DFT results

crystal	space group	functional	atomic volume [Å³ per atom]
trigonal HfZn2As2I2	P-3m1	r2SCAN	29